Formula  Space group  System  Method  Remark  Result
magnesium monoxide (MgO)  -  rhodium dopant on a magnesium site, charge +2, spin 1/2, about D4h symmetry, nucleus: O with 1 Rh at 1.99 Å and 5 Mg at 2.15 to 2.29 Å, 1.99 Å from the atom with the most spin, mean of 4 alike  DFT-HSE06  -  net p spin on the atom (in its PAW sphere) 0.052 electrons
monoclinic (P21/c) HfO2 with Sc on 3.12% of the cation sites and V on 3.12% of the cation sites  -  stress-free, one quasi-random Hf30ScVO64 cell  HSE06 on r2SCAN+rVV10 geometries  not checked against measurements  theoretical band gap (counting any defect levels) 2.89 eV
gas-phase ligand exchange Hf(N(CH3)2)3Cp + AlCl3 → Hf(N(CH3)2)2CpCl + Al(N(CH3)2)Cl2  -  -  ωB97X-D3(BJ)  -  reaction entropy at 298 K and 1 bar 3.3 J/(mol K); zero-point contribution to the reaction enthalpy 4.7 kJ/mol
amorphous InGaZnO4 of low density (5.53 g/cm³)  -  O atom (bonded to 3 Ga; 3.15 Å from the defect) at an O vacancy with one H 4.3 Å away (charge +1; as H on metal; the missing O was bonded to 3 Ga and 1 Zn; the metals nearest to the vacant site are Ga at 2.1 Å, Zn at 2.2 Å, Ga at 2.4 Å, Ga at 2.5 Å and Ga at 3.1 Å)  LAK on r2SCAN geometries  such values missed their lab check; a learned potential made the glass; the structure isn't a minimum in HSE06  quadrupole coupling C_Q of ¹⁷O 5.13 MHz
clean Si(001)-(2×1) with its surface layer replaced by As  -  reaction Ga (adatom) + As (top layer) → Ga (top layer) + As (adatom) (an adatom's exchange into the top layer), 2.36 nm² surface cell  r2SCAN+rVV10  -  zero-point correction to the activation barrier -0.01 eV; zero-point correction to the reaction energy 0.00 eV
pre-reaction complex of the gas-phase ligand exchange IrCl3 + SiH3N(CH3)2 → Ir(N(CH3)2)Cl2 + SiH3Cl  -  2S+1 = 3  ωB97X-D3(BJ)  -  net spin population on the first reactant's atoms 1.70
the reaction SiH2Cl2* → SiH2Cl* + Cl* on Co/Si-terminated CoSi(100) precovered with 0.6 iPr-dad per nm²  -  1.56 nm² cell, iPr-dad: 1,4-diisopropyl-1,4-diazabutadiene  r2SCAN+rVV10//rev-vdW-DF2  the same calculation in rev-vdW-DF2 missed its lab check on clean surfaces' barriers; the barrier may be far too high, as the path may not begin at the reactant's lowest pose; the slab's lower magnetic state isn't used; the clean surface's value is doubtful; the clean surface's cell may differ in width  energy of the transition state less that on the clean surface, both relative to the gas -0.23 eV
the reaction HCl* → Cl* + H* on Al/Rh-terminated RhAl(110) precovered with 8.9 O per nm²  -  1.01 nm² cell  RPBE//rev-vdW-DF2  not checked against measurements; the surface itself rearranges; an adsorbed state may be short-lived; only a state on top of the layer, and a chemisorbed one may have been missed; may include a further rebuilding of the surface  reaction energy (each species adsorbed separately) -1.12 eV
gallium zinc oxide (amorphous, 1 Ga per 1 Zn)  -  O atom (bonded to 2 Ga and 1 Zn; 2.73 Å from the defect) at interstitial H (charge +1; as a hydroxyl; nearest metals Zn at 2.4 Å, Ga at 2.4 Å, Zn at 2.4 Å, Ga at 2.6 Å and Zn at 3.0 Å)  DFT-r2SCAN  not checked against measurements; a learned potential made the glass; without the cell's charged background, about 0.2 eV higher per unit of positive charge; with the core hole its sign may differ  initial-state O 1s binding-energy shift (relative to its element's mean in the defect-free film) 0.12 eV; initial-state O 1s binding-energy shift (relative to the same atom without the defect) 0.04 eV
indium gallium oxide (amorphous, 1 In per 2 Ga)  -  O atom (bonded to 1 In and 2 Ga; 2.69 Å from the defect) (the higher in shift of 2 such) at an O vacancy holding one H (charge +1; as H on metal; the missing O was bonded to 3 Ga; nearest metals Ga at 1.9 Å, Ga at 2.3 Å, Ga at 2.7 Å, Ga at 2.9 Å and Ga at 2.9 Å)  DFT-r2SCAN  not checked against measurements; a learned potential made the glass; without the cell's charged background, about 0.2 eV higher per unit of positive charge; with the core hole its sign may differ  initial-state O 1s binding-energy shift (relative to its element's mean in the defect-free film) -0.04 eV; initial-state O 1s binding-energy shift (relative to the same atom without the defect) -0.12 eV
amorphous In2O3  -  O atom (of a hydroxyl; neighbours In at 2.12 Å (which has 5 O), In at 2.19 Å (6 O); H at 0.988 Å; 0.99 Å from the defect) at interstitial H (charge +1; as a hydroxyl; nearest metals In at 2.5 Å, In at 2.6 Å, In at 2.7 Å, In at 2.8 Å and In at 3.0 Å)  HSE06 on r2SCAN geometries  such values missed their lab check; a learned potential made the glass  quadrupole coupling C_Q of ¹⁷O -5.15 MHz; field-gradient asymmetry η 0.18
zinc-blende InAs  F-43m  H on As's site, neutral, H relaxed off the site, like an interstitial beside a vacancy, 1e20 defects/cm³  PBEsol (partly with r2SCAN force constants) + T-matrix and Boltzmann transport  the same calculation in r2SCAN missed its lab check; from a small supercell, whose images affect the defect strongly; the host's gap nearly or wholly closes in this functional; rough, as a distortion around the defect is nearly unstable  reduction of the lattice thermal conductivity at 300 K 59 %; added thermal resistivity at 300 K 70 m K/kW
O diffusion along the Σ11 (113)[1-10] symmetric tilt grain boundary in bcc Mo  -  -  DFT-PBEsol  the same calculation in r2SCAN missed its lab check  activation energy including any defect formation (along [1-10]) 0.65 eV; activation energy including any defect formation (along [33-2]) 2.80 eV
monolayer H-MoTe2 on a polar monolayer of α-In2Se3  -  2×2 on √3×√3 cells, rotated by 30°, the polar layer strained to fit, the polar layer's dipole towards H-MoTe2, which lies on its fourfold side  HSE06-D3(BJ) on r2SCAN+rVV10 geometries  not checked against measurements  electrostatic potential step (vacuum above minus below) 1.406 V
SiO2/Si0.5Ge0.5(001) strained to Si  -  O atom (bonded to 2 Si at 1.63 to 1.64 Å with an angle of 134°; 4.0 Å from the defect's centre; 2.6 Å into the amorphous SiO2 from the interface) at an O vacancy (charge 0; 5.6 Å into the amorphous SiO2 from the interface) in a stack  r2SCAN ΔSCF on HSE06 geometries  atoms' shifts narrowly missed their lab check; one small model of the interface; the alloy is an ordered stand-in  core-level O 1s binding-energy shift (relative to the mean line inside the amorphous SiO2 without the defect) -0.06 eV
alpha-aluminum(III) oxide  R-3c  bismuth dopant on an aluminum site, net spin moment: 0 μB for charge 0, 1 μB for charge -1  DFT-r2SCAN  from an extrapolated curve; such barriers missed their lab check, and real ones can be far lower  classical capture barrier from the configuration-coordinate curves (electron capture at charge 0) 0.07 eV; Marcus capture barrier (electron capture at charge 0) 0.07 eV